DFT results

V9O17 (space group P-1), +0.75% biaxial strain in the (001) plane by r²SCAN (remark: doubtful: the cells may differ in a second way, such as a distortion that only some of them made, so their differences needn't come from the stated change) => mean distance to the nearest neighbour 1.854 Å, shortest distance from O to its first shell of neighbours 1.731 Å, longest distance from O to its first shell of neighbours 2.125 Å
cobaltic chloride (CoCl3) (space group No. 12) by r2SCAN+rVV10 => shortest distance from Co to another atom 2.235 Å